Computed values

- tetragonal Nb2WSi2(101) surface [P4/mbm], 9.3 Å slab: r2SCAN+SOC surface energy 2.52 J/m2
- trigonal CuZnOS(11-20) surface [P3m1], 5.0 Å slab: DFT (PBEsol) surface energy 0.70 J/m2
- tetragonal HfTaAg(110) surface [P4/nmm], 14.4 Å slab: r2SCAN+D3(BJ) surface energy 2.29 J/m2
- ZrRuAl [P-62m], (10-10) surface, 8.4 Å film: DFT (PBEsol) surface energy 1.92 J/m2